Cd3TeS2(010) slab (Fdd2), S-terminated, with Cd2Te beneath by r2SCAN+rVV10 → tensile surface stress averaged over directions 0.4 N/m
Cs3(B12H12)Cl(11-20) slab (R-3m), terminated by half a plane of Cs, with 2 H beneath by r2SCAN → tensile surface stress averaged over directions 0.0 N/m
yttrium cobalt silicide (Y2Co3Si5) (C2/c), (010) surface, Si-terminated, with Si and Y2Co2 beneath by r2SCAN → tensile surface stress averaged over directions 1.2 N/m
Sc2PtZn (Fm-3m), (111) surface, ending in half a plane of Zn over Sc by r2SCAN → tensile surface stress averaged over directions 2.4 N/m
CaLa5Y6 intermetallic (C2/m), (001) surface, terminated by half a plane of CaLa2, with 3 Y beneath by r2SCAN → tensile surface stress averaged over directions 0.3 N/m
CsCl-type TiRh(111) slab, terminated by half a plane of Rh, with Ti beneath by r2SCAN → tensile surface stress averaged over directions 1.8 N/m
YCu4Al8 intermetallic (I4/mmm), (110) surface, terminated by half a plane of YCu2, with 2 Al beneath by r2SCAN → tensile surface stress averaged over directions 1.1 N/m
hexagonal barium vanadium sulfide(11-20) slab, S-terminated, with BaVS beneath by r2SCAN → tensile surface stress averaged over directions 0.3 N/m
Sr6Si2O(001) slab (P2_1/c), terminated by half a plane of O, with 2 Sr beneath by r2SCAN → tensile surface stress averaged over directions -0.3 N/m
SmRhZn intermetallic (Pnma), (001) surface, Zn-terminated, with Rh beneath by r2SCAN → tensile surface stress averaged over directions 1.0 N/m
lanthanum palladium sulfide (LaPd3S4) (Pm-3n), (211) surface, terminated by half a plane of S, with Pd beneath by r2SCAN → tensile surface stress averaged over directions 0.9 N/m
NdAuAl intermetallic (Pnma), (001) surface, Nd-terminated, with Au beneath by r2SCAN → tensile surface stress averaged over directions 2.7 N/m
calcium vanadium antimonide (CaV3Sb4) (Fmmm), (001) surface, Ca-terminated, with 2 Sb beneath by r2SCAN → tensile surface stress averaged over directions 0.9 N/m
UPd2Ge2 (I4/mmm), (001) surface, ending in half a plane of U over Ge by r2SCAN → tensile surface stress averaged over directions 0.4 N/m
nickel iridium fluoride (NiIr2F9) (P321), (01-12) surface, terminated by half a plane of NiF, with F beneath by r2SCAN → tensile surface stress averaged over directions 0.5 N/m
Sr3IrO6 (P21/c), (10-1) surface, ending in O over O and O by r2SCAN → tensile surface stress averaged over directions 0.2 N/m
MgNi2O3(O2) (Cmcm), (010) surface, MgO2-terminated, with O beneath by r2SCAN → tensile surface stress averaged over directions -1.1 N/m
gallium chromium tantalum oxide (GaCrTaO6) (P4_2nm), (110) surface, terminated by 3 O, with Ga2Cr2Ta2O6 beneath by r2SCAN → tensile surface stress averaged over directions 1.3 N/m
thiospinel copper cobalt sulfide(100) slab, terminated by half a plane of Cu, with 2 S beneath by r2SCAN → tensile surface stress averaged over directions 0.0 N/m
Sc7AsS5(001) slab (Cmcm), terminated by half a plane of ScAs, with Sc beneath by r2SCAN → tensile surface stress averaged over directions 0.5 N/m
SrPd2Sb2 (P4/nmm), (100) surface, ending in SrPd2Sb2 over SrPd2Sb2 by r2SCAN → tensile surface stress averaged over directions 1.8 N/m
Cs2PSe5 (P-1), (001) surface, ending in Se over Cs by r2SCAN+rVV10 → tensile surface stress averaged over directions 0.3 N/m
C12H12Br3N2Sb(001) slab (P-1), Br-terminated, with HBr beneath by r2SCAN+rVV10 → tensile surface stress averaged over directions 0.1 N/m
L12 HoAl3(110) slab, terminated by half a plane of Al, with HoAl beneath by r2SCAN → tensile surface stress averaged over directions 0.2 N/m